First-principles data

compound  symmetry  case  functional  remark  result
Nb2Ru  I4/mmm  (001) surface, 14.4 Å film  GGA-PBEsol  -  DOS near EF (about ±0.2 eV) 1.409 states/eV per atom
AgCu5 (010)  No. 65  10.9-Å-thick slab  r²SCAN  -  average nearest-neighbor distance 2.568 Å; slab thickness between the outermost nuclei 9.204 Å; minimum interatomic distance 2.513 Å
layered LiNbO2  -  germanium dopant on a lithium site, 1 of 8 replaced  HSE  doubtful: it includes the strain energy of another functional's geometry  substitutional energy 7.58 eV
Hf3Ti3C2N4  P3m1  Zr substituting for Hf (site 3 of 3), 1 in 12  r2SCAN+SOC  -  substitutional energy 0.16 eV
In5AsSb4  Cm  (010) surface, 9.1 Å film  MACE-MPA-0+D3(BJ) (machine-learned potential)  -  E_surf 0.57 J/m²
CaMgLa4Zn6  I4/mmm  -  PET-OMat-S (machine-learned potential)  -  shear sound speed (polycrystalline) 1.802 km s⁻¹; Debye temperature from elastic constants 204.7 K
Cs2AgAuTe2  No. 187  -  HSE  -  computed bandgap energy 0.23 eV
moganite (SiO2)  C2/c  Br substituting for O (site 1 of 3), 1 in 24  r2SCAN+D3(BJ)  -  net spin magnetisation per cell 1 μ_B; highest spin moment of any atom 0.139 μ_B
KMo6S8  No. 148  phosphorus dopant on a sulfur site (3-fold site), 1 of 16 replaced  r2SCAN+D3(BJ)-ATM+SOC  -  DOS near EF (about ±0.4 eV) 0.522 states/eV per atom
Sr5PtAg2  No. 2  palladium dopant on a platinum site, 1 of 4 replaced  r²SCAN  -  cell parameter a 7.581 Å; unit-cell parameter b 8.427 Å; lattice constant c 9.930 Å; ⟨dNN⟩ (dopant site, 6-fold coordination) 3.037 Å; volumetric strain based on volume per atom 0.203 %
CaPdGa11  No. 2  neutral gallium-site vacancy (12-fold site), supercell of 26 atoms  rev-vdW-DF2  -  DOS near EF (about ±0.4 eV) 0.359 states/eV per atom
Co3C2Se2O10  No. 12  neutral cobalt-on-selenium antisite defect, 34-atom supercell, elemental reference states  GGA-PBEsol  -  formation energy 0.28 eV